Simulation summary

ordered W$_{0.25}$Mo$_{0.75}$C (space group Pmm2, No. 25) / LDA / mean atomic volume 10.1 Å³/atom
Li$_{3}$Tl (space group Fm$\bar{3}$m, No. 225) / MS1 / DOS within ~0.2 eV of E$_{F}$ 0.369 states/eV per atom / Fermi velocity averaged over the Fermi surface 8.912 10⁵ m/s
HfSSe (space group P3m1, No. 156), (0001) in-plane biaxial strain of +1% / rVV10 / lowest q = 0 optical phonon frequency ν$_{opt}$ (minus sign if imaginary) 14.75 cm^-1
Al2B4N5Sb (space group R3), on the lattice of Al2B4N5As / PBEsol+D3(BJ) / calculated band gap 2.55 eV
silver gallium diselenide (space group P$\bar{4}$m2, No. 115), uniaxial strain ε = +2.4% along [110] / r2SCAN / length of lattice vector a 3.973 Å / c 6.317 Å / crystallographic density D$_{x}$ 5.591 g/cm^3 / average distance from each atom to its closest neighbor 2.492 Å / minimum first-shell distance around Ag 2.639 Å / maximum first-shell Ag–neighbour separation r$_{max}$ 2.639 Å [observed: unstrained AgGaSe2 (chalcopyrite, I-42d): density = 5.7 g/cm³ (298 K)]
HfO2 (space group Pmn21), +3.38% shear strain between [100] and [010] / r2SCAN / calculated band gap 4.33 eV [observed: unstrained HfO2 (phase not stated): band gap = 5.93 eV]
HfTi$_{2}$C (space group Cmmm, No. 65) / PBEsol / formation energy per atom -0.47 eV per atom
PbS₂Se₂Si (space group C2) / SCAN+rVV10 / calculated min. direct gap 0.737 eV
HfPtGa (space group P-6m2) / MS2 / DOS within ~0.2 eV of E$_{F}$ 0.533 states/eV per atom / Fermi velocity averaged over the Fermi surface 4.996 10⁵ m/s
NiAs-type IrSb / HSE06 / lowest q = 0 optical phonon frequency ν$_{opt}$ (minus sign if imaginary) 54.40 cm^-1
RuB2 (space group Pmmn) / HSE06 (remark: without LO-TO splitting) / maximum zone-center phonon frequency (no LO-TO splitting) 856 cm^-1
alpha-V2O5 (space group Pmmn), +3% biaxial strain in the (100) plane, other dimensions held / r2SCAN / lowest q = 0 optical phonon frequency ν$_{opt}$ (minus sign if imaginary) 71.67 cm^-1 / average electronic part of the relative permittivity 4.815 / isotropically averaged refractive index n(λ → ∞) 2.194 [observed: unstrained V2O5 (Pmmn): electronic permittivity = 4, refractive index = 2.42]
ordered Cd$_{0.2}$Zn$_{0.8}$S$_{0.4}$Se$_{0.6}$ (space group R3m, No. 160) / PBEsol / Debye temperature from elastic wave velocities 272.0 K
manganese thiogallate (space group I$\bar{4}$, No. 82), (001) in-plane biaxial strain of -3% / MGGAC / net magnetization 0.71 μB per atom
LiAgPb$_{2}$I$_{6}$ (space group R3, No. 146), under 6 GPa / mBEEF / mean atomic volume 32.0 Å³/atom
ordered Nb$_{2}$In$_{0.5}$Ga$_{0.5}$C (space group P$\bar{6}$m2, No. 187) / MACE-MPA-0 (machine-learned potential) / mean atomic volume 15.5 Å³/atom